* SrLa₅Ag₆ in #65: r²SCAN modulus of rigidity 18.6 GPa, Young's modulus E 49.8 GPa, Poisson's ratio σ 0.34, crystal density 7.06 g/cm³, bulk modulus 50.7 GPa, universal anisotropy 0.18
* Ca₂Ag₄Ga₃Al in #115: r²SCAN volume-specific absorption cross-section σ_abs/V of a small sphere in H₂O (400–700 nm) 31 μm²/μm³, volume-specific absorption cross-section σ_abs/V of a small sphere in H₂O (700–1350 nm) 3.9 μm²/μm³
* C₁₁H₁₆Cl₃N₃OV in #4: r²SCAN+rVV10 absolute value of eQV_zz/h at the oxygen nucleus 2.25 MHz, position of the highest-frequency peak in the oxygen NQR spectrum 0.664 MHz
* C₁₄H₂₂CoN₄O₁₂ in #2: r²SCAN+rVV10 occupation n_2p per C atom 2.3, centre of gravity of the occupied C 2p states with respect to the top of the valence band -6.01 eV, occupation n_2p per O atom 4.8, centre of gravity of the occupied O 2p states with respect to the top of the valence band -4.93 eV
* Pd₇Cu₂Au₃ in #69: r²SCAN ε2 at 3 eV excluding the intraband (Drude) term 10, ε2 at 5 eV excluding the intraband (Drude) term 5.0
* BaNpS₃ in #62: r²SCAN+rVV10 elastic constant C11 98.7 GPa, elastic constant C12 37.2 GPa, elastic constant C13 58.1 GPa, elastic constant C22 116 GPa, elastic constant C23 45.8 GPa, elastic constant C33 85.1 GPa
* Rb₂UOS₃ in #71: r²SCAN+rVV10 mean Bader effective charge QB of Rb 0.82 e, mean Bader effective charge QB of U 2.46 e, mean Bader effective charge QB of O -1.08 e, mean Bader effective charge QB of S -1.00 e
* NH₄CoBr₃ in #2: r²SCAN+U+rVV10 Bader volume averaged over N sites 16.1 Å³, Bader volume averaged over H sites 3.2 Å³, Bader volume averaged over Co sites 11.3 Å³, Bader volume averaged over Br sites 34.9 Å³